r²SCAN run on reduced-density amorphous InGaZnO4 (ρ = 4.75 g cm⁻³), Ga atom (bonded to 4 O; 2.82 Å from the defect) at interstitial H (charge +1; as a hydroxyl; nearest metals In at 2.8 Å, In at 2.8 Å, Ga at 2.8 Å, In at 2.9 Å and Ga at 2.9 Å) (remark: such values missed their lab check; a learned potential made the glass) finished: quadrupole coupling C_Q of ⁷¹Ga = 20.6 MHz, field-gradient asymmetry η = 0.66